DFT results

r2SCAN predicts that the (100) surface plane of Mn4Co3Ni (I4/mmm) (6.0 Å film) has an average nearest-neighbor distance of 2.460 Å, a vertical distance between the film's topmost and bottommost nuclei of 4.148 Å and a smallest interatomic separation of 2.448 Å.

HSE06 gives the (100) surface plane of Rb2UO4 (I4/mmm) (8.7 Å film) an average nearest-neighbor distance of 2.252 Å, a vertical distance between the film's topmost and bottommost nuclei of 6.560 Å and a smallest interatomic separation of 1.853 Å.

r2SCAN gives the (001) surface of V2Pt (Fmmm) (5.9 Å film) an average nearest-neighbor distance of 2.653 Å, a vertical distance between the film's topmost and bottommost nuclei of 3.876 Å and a smallest interatomic separation of 2.653 Å.

r2SCAN predicts that the (010) surface plane of IrPtGe2 (P21/m) (5.5 Å film) has an average nearest-neighbor distance of 2.445 Å, a vertical distance between the film's topmost and bottommost nuclei of 3.755 Å and a smallest interatomic separation of 2.401 Å.